[HSE06] La3AuN3 [P4/mmm]: elastic constant C33 = 293.1 GPa, elastic constant C44 = 61.84 GPa, Poisson's ratio (Hill average) = 0.269, longitudinal speed of sound in a polycrystal = 5.103 km/s, transverse speed of sound in a polycrystal = 2.871 km/s, elastic Debye temperature = 360.9 K
[r2SCAN] CaBi2O6 [P-31m]: elastic constant C33 = 90.59 GPa, elastic constant C44 = 42.75 GPa, Poisson's ratio (Hill average) = 0.294, longitudinal speed of sound in a polycrystal = 4.651 km/s, transverse speed of sound in a polycrystal = 2.513 km/s, elastic Debye temperature = 339.9 K